Simulation summary

| Compound | Case | Method | Remark | PDOS of cation plane 5 at the Fermi level [per eV per cation] | PDOS of cation plane 6 at the Fermi level [per eV per cation] |
|---|---|---|---|---|---|
| ferroelectric Pca2_1 Hf0.5Zr0.5O2(001) film sandwiched between O-terminated RuO2(100) electrodes under short-circuit conditions | 8 cation planes thick, ordered alloy, rutile RuO2 strained to fit the film, abrupt single-domain model, polarization counted from cubic fluorite, polarized from bottom to top, with one O moved from the film's outermost layer into the electrode at the top interface, one per 79 Å², neutral cell, planes counted from the interface that the polarization points away from | r²SCAN+rVV10 | not checked against measurements; the film became distorted at an interface | 1.2e-05 | 0.00013 |